Simulation summary

GaAlFe$_{6}$B (space group P$\bar{6}$)
functional: MS-B86bl
remark: doubtful: it includes the strain energy of another functional's geometry
mixing enthalpy with respect to P$\bar{6}$2m Fe$_{6}$Al$_{2}$B and P$\bar{6}$2m Fe$_{6}$Ga$_{2}$B: 0.979 meV per atom